Calculated properties

RPBE//rev-vdW-DF2 predicts that the H adatom on acetylacetonate-covered Ru(0001) (1.9 ligands nm⁻²) (1.59 nm² cell, acac: acetylacetonate) (remark: the same calculation in rev-vdW-DF2 missed its lab check on clean surfaces; the clean surface's cell may differ in width) has a change in adsorbate binding energy from the clean surface (positive = weakened, negative = strengthened) of 0.12 eV.